{"formula": "MgBe2S3", "sg": "No. 9", "xc": "PET-OMat-S (machine-learned potential)", "energy of formation [eV per atom]": -1.1}
{"formula": "Ba3Ge4", "sg": "No. 71", "xc": "PBEsol+D3(BJ)", "density of states within about 0.2 eV of the Fermi level [states/eV per atom]": 0.583}
{"formula": "Mg2LaSnGe", "case": "thin film exposing the (100) face, thickness t ≈ 9 Å", "xc": "DFT-HSE06", "work function [eV]": 3.7}
{"formula": "Y4IrSe3", "sg": "Cmmm", "xc": "DFT-PBEsol", "volume [Å³ per atom]": 24}
{"formula": "InAlBP3(010) surface", "sg": "No. 44", "case": "t_film = 3.7 Å", "xc": "DFT (LDA)", "remark": "doubtful: it includes the strain energy of another functional's geometry", "surface energy [J/m²]": 0.8}
{"formula": "NiHfAs2", "case": "thin film exposing the (100) face, ≈10-Å-thick layer, indices in the ordered crystal's lattice basis", "xc": "DFT-HSE06", "computed band gap [eV]": 0.0}
{"formula": "MoIr2Co", "sg": "No. 63", "xc": "r2SCAN+rVV10", "remark": "doubtful: a missing or small moment may come from starting with too little spin, or none", "density of states within about 0.4 eV of the Fermi level [states/eV per atom]": 0.813}
{"formula": "SnGe7Si4", "sg": "No. 6", "xc": "DFT-HSE06", "computed widest gap near the Fermi level [eV]": 0.654, "computed gap between filled and empty levels [eV]": 0.654}
{"formula": "NpCu2Ge2(100) surface", "sg": "No. 139", "case": "t_film = 4.0 Å", "xc": "DFT-PBEsol", "mean distance to the nearest neighbour [Å]": 2.514, "distance between the film's outermost nuclei [Å]": 2.494, "shortest distance between two atoms [Å]": 2.396}
{"formula": "Mg3La2Zn3", "sg": "No. 160", "case": "neutral V(Zn) defect (site 1 of 3), 32 atoms per supercell, pure elements as reference", "xc": "PET-OMat-S (machine-learned potential)", "defect formation energy [eV]": 0.8}
{"formula": "Co2Ag3Cu", "sg": "No. 156", "xc": "DFT-HSE06", "density of states within about 0.2 eV of the Fermi level [states/eV per atom]": 0.377, "spin polarisation near the Fermi level [%]": -38.75, "largest spin moment on one atom [μB]": 2.174}
{"formula": "G-phase Ti6Co7Al16", "case": "Rh(Co) defect (site 1 of 2), 1 in every 7 substituted", "xc": "DFT-HSE06", "density of states within about 0.4 eV of the Fermi level [states/eV per atom]": 0.521}